Simulation summary

PBE0-D3(BJ)/SMD//B3LYP-D4 with no outer waters and a literature proton hydration energy run on the aqueous equilibrium [NbO(O2)(OH)(H2O)3] ⇌ [NbO(O2)(OH)2(H2O)2]⁻ + H⁺, ligand, in any protonation state: peroxide (remark: the same calculation in ωB97M-V/SMD missed its lab check; the method's mean absolute error on like measurements is 4.1 log units) finished: pKa at 25 °C = 6.0
DFT-r2SCAN run on an O vacancy near the interface of HfO2/SiO2 on Si(001), 2.7 Å into the amorphous HfO2 from interface 2, the first interface of SiO2 with HfO2, at a site bonded to 3 Hf, Fermi level at the VBM of Si, against O2 molecules (remark: one site in one model; not checked against measurements) finished: formation energy (charge +1) = 6.33 eV, formation energy (charge 0) = 6.88 eV